Simulation summary

clean GaN(10-10), band of the antisymmetric Ga-N stretch of N bonded to three Ga and Mo (mixed with the Ga-N stretch of N bonded to three Ga and Mo; the 2nd highest in wavenumber of 3 such; one mode per cell) at the reacting site after the step MoO2Cl2 → MoO2Cl* + Cl*, 1.0 nm² cell
functional: PBEsol
remark: the product may have lower forms
band position (harmonic approximation): 524 cm^-1

HfZrO4 (hafnium zirconate) (Pc, monoclinic), hydrogen interstitial paired with substitutional lanthanum on the zirconium site (H_{i}–La_{Zr}), polar orthorhombic phase, Hf and Zr in alternate (001) planes, charge 0, C1 symmetry, local vibrational mode: the 2nd highest of 2, a bend or wag of H across its bond to O
functional: r2SCAN
harmonic wavenumber ν̃: 939 cm^-1
harmonic LVM frequency with one ¹⁶O located 0.97 Å from the defect H replaced by ¹⁸O: 937 cm^-1

bare Si(100), with buckled dimers (p(2×2)), band of the C-H stretch of CH3 bonded to N (the lower in wavenumber of 2 such; one mode per cell) at the reacting site after the step HfCp(NMe2)3 → Hf(C5H5)(NMe2)2* + NMe2*, 1.2 nm² cell
functional: rev-vdW-DF2
remark: the product may have lower forms
band position (harmonic approximation): 2824 cm^-1

clean Mo(110), band of the C-H stretch of CH3 bonded to Mo and Si (the higher in wavenumber of 2 such; 2 modes per cell) at the reacting site after the step SiMe3(NMe2) → SiMe3* + NMe2*, 1.1 nm² cell
functional: rev-vdW-DF2
remark: such values missed their lab check in r2SCAN+rVV10; the product may have lower forms
intensity-weighted mean harmonic frequency: 2937 cm^-1